{"compound": "Bi3S4", "space_group": "R-3m", "system": "2D sheet, 1 layer", "method": "MACE-MPA-0 (machine-learned potential)", "remark": "doubtful: it includes the strain energy of another functional's geometry", "energy of formation [eV per atom]": -0.30}
{"compound": "NaTl3Cu4Te2O12", "space_group": "C2/m", "system": "Sb at the Cu position, 1 in 8", "method": "PBE0", "remark": "not the ground state", "calculated widest gap near the Fermi level [eV]": 0.897, "calculated gap between filled and empty levels [eV]": 0.653, "net spin moment of the cell [μB]": 6, "largest spin moment on one atom [μB]": 0.729}
{"compound": "Tl4InBr5", "space_group": "I4/m", "method": "vdW-DF2", "mean electron mass [electron masses]": 0.33}
{"compound": "Cs2PdSb2", "space_group": "C2/c", "system": "Ir substituting for Pd, 1 in 6", "method": "TM", "net spin moment of the cell [μB]": 1, "largest spin moment on one atom [μB]": 0.550}